DFT results

RPBE//rev-vdW-DF2 predicts that the reaction RuO3* → RuO2* + O* on Ru(0001) precovered with 7.9 CO per nm² (1.02 nm² cell) (remark: any barrier to entering the layer is left out; the top lies below the separated reactants or products) has an apparent activation energy relative to the gas-phase reactant of -1.65 eV.
RPBE//rev-vdW-DF2 predicts that the reaction N2H4* → NH2NH* + H* on Rh(111) precovered with 4.0 NH per nm² (1.01 nm² cell) (remark: any barrier to entering the layer is left out) has an apparent activation energy relative to the gas-phase reactant of 0.67 eV.
RPBE//rev-vdW-DF2 predicts that MoO<sub>2</sub>Br<sub>2</sub>* dissociation to MoOBr<sub>2</sub>* + O* on NH/Mo(110) with 7.1 NH species/nm² (surface cell area 1.12 nm²) (remark: the layer has a lower arrangement that the search missed; the layer rearranges into a higher form than its reference, and a lower one may exist; the search may have missed a lower arrangement of the layer) has an apparent activation energy relative to the gas-phase reactant of -2.03 eV and a coverage-induced shift of the transition-state energy from its clean-surface value, both relative to the gas phase of 0.95 eV.
RPBE//rev-vdW-DF2 gives SiClF<sub>3</sub>* → SiF<sub>3</sub>* + Cl* on the Si-terminated (10-11) surface of hexagonal MoSi<sub>2</sub> an apparent activation energy relative to the gas-phase reactant of 1.09 eV.
RPBE//rev-vdW-DF2 predicts that the loss of one H atom from adsorbed CH<sub>3</sub>OH to the Ir(111) surface, leaving CH<sub>2</sub>OH* and H*, at a fluorine precoverage of 3.9 atoms per nm² (surface cell area 1.03 nm²) (remark: any barrier to entering the layer is left out) has an apparent activation energy relative to the gas-phase reactant of 0.28 eV.
optB88-vdW//rev-vdW-DF2 predicts that Ni(CO)<sub>4</sub>* → Ni(CO)<sub>3</sub>* + CO* on the Al/Ni-terminated NiAl(110) surface with 12.8 preadsorbed Al atoms/nm² (surface cell area 0.94 nm²) (remark: the same calculation in rev-vdW-DF2 missed its lab check on clean surfaces' barriers; the saddle has no imaginary mode on a rigid slab; the surface itself rearranges) has an apparent activation energy relative to the gas-phase reactant of -0.44 eV.
rev-vdW-DF2 predicts that SiI<sub>2</sub>* dissociation into SiI* and I* on the Si-terminated C49-TiSi<sub>2</sub>(021) surface (a < c < b) (remark: this method missed its lab check; the saddle has no imaginary mode on a rigid slab) has an apparent activation energy relative to the gas-phase reactant of -2.36 eV.